Calculated properties

- lanthanum yttrium niobium oxide LaYNb2O8 (space group C2, monoclinic), neutral Nb self-interstitial (Nb_i), supercell size: 24 atoms, reference: pure elements: SevenNet-l3i5 (machine-learned potential) formation energy 3.15 eV
- Cu3Al (space group Pmmm), neutral Cu vacancy (next to 4 Al and 8 Cu), 32-atom cell, Al-rich: GGA-PBEsol formation energy 0.81 eV
- α-silicon nitride, neutral N vacancy (V_N) (site 4 of 4), nitrogen-rich, 28 atoms/cell: GGA-PBEsol (remark: doubtful) formation energy 5.80 eV
- magnesium zinc oxide Mg5Zn2O7 (space group P-1, triclinic), neutral Zn antisite on the Mg site (Zn_Mg) (site 3 of 3), supercell size: 28 atoms, reference: pure elements: MACE-MPA-0 (machine-learned potential) formation energy 2.79 eV